DFT results

r2SCAN+rVV10 gives monoclinic NaKSb₂Se₄ (P2/c) a shear modulus of 11 GPa and a Young's modulus of 27 GPa.

r²SCAN predicts that trigonal Pt₃Re₄ (P-3m1) has a shear modulus of 149 GPa and a Young's modulus of 391 GPa.

r²SCAN predicts that tetragonal Be₈Ni₁₁Ti (P4/mmm) has a shear modulus of 114 GPa and a Young's modulus of 287 GPa.

r²SCAN predicts that orthorhombic Co₂YGe (Pnma) has a shear modulus of 35 GPa and a Young's modulus of 94 GPa.

r²SCAN predicts that rhombohedral Zr₂YLi₂N₄ (R-3m) has a shear modulus of 136 GPa and a Young's modulus of 322 GPa.

r2SCAN+rVV10 gives LiSrP (P63/mmc) a shear modulus of 41 GPa and a Young's modulus of 96 GPa.

r²SCAN predicts that rhombohedral In₈Au₅Cs₂ (R-3m) has a shear modulus of 15 GPa and a Young's modulus of 39 GPa.

r²SCAN predicts that monoclinic Sc₆C₂O₂N (C2/m) has a shear modulus of 111 GPa and a Young's modulus of 267 GPa.

r2SCAN+rVV10 predicts that trigonal MoKO₂F (P3₁21) has a shear modulus of 75 GPa and a Young's modulus of 191 GPa.

r2SCAN+rVV10 predicts that hexagonal Al₂ZnBa₃Si₃ (P-62m) has a shear modulus of 41 GPa and a Young's modulus of 98 GPa.

r²SCAN predicts that Hf3TiNi2 (Fd-3m) has a shear modulus of 57 GPa.

r2SCAN+U gives orthorhombic Ni₂YTlO₇ (Imma) a shear modulus of 103 GPa and a Young's modulus of 266 GPa.

r²SCAN gives trigonal Zr₉O₂N₄ (P-3c1) a shear modulus of 119 GPa and a Young's modulus of 299 GPa.

r²SCAN gives monoclinic Zn₂CdRb₂GeTe₆ (C2/c) a shear modulus of 9 GPa and a Young's modulus of 23 GPa.

r2SCAN+rVV10 gives tetragonal In₂HgTe₄ (P-42c) a shear modulus of 15 GPa and a Young's modulus of 39 GPa.

r²SCAN predicts that MnTiS2 (P-6m2) has a shear modulus of 39 GPa and a Young's modulus of 104 GPa.